First-principles data

Formula  Case  Method  Remark  Segregation energy relative to the same defect in bulk MoSi2 (negative = favourable) [eV]
diffusion of the Si self-interstitial along the (112)[1-10] symmetric tilt grain boundary in C11b MoSi2  -  r2SCAN  not checked against measurements  -3.84
diffusion of the Si vacancy along the coincidence interface of tetragonal MoSi2(110) with N-terminated TiN(111)  commensurate 4:9 interface supercell, rotated 0.1°, TiN strained 0.9%/0.6%  r2SCAN  this method missed its lab check; an idealized interface  -1.19
diffusion of the Si vacancy along the coincidence interface of tetragonal MoSi2(110) with two sheets of graphene  4:13 coincidence cell, 13.9° rotation, graphene strained 2.1% and 1.8%  r2SCAN+rVV10  the same calculation in r2SCAN missed its lab check; an idealized interface  -1.22